{"formula": "Ca4Sb2O(001) deposited on Lu2O3(100)", "xc": "r2SCAN+rVV10", "work of separation W_sep [J m-2]": 1.65, "d_min (film–substrate) [Å]": 2.18, "interface dipole [eV]": 1.86}
{"formula": "TbTe(100) deposited on Ba2ZrS4(001)", "xc": "r2SCAN+rVV10", "remark": "this method failed a lab check: work of separation", "work of separation W_sep [J m-2]": 0.77}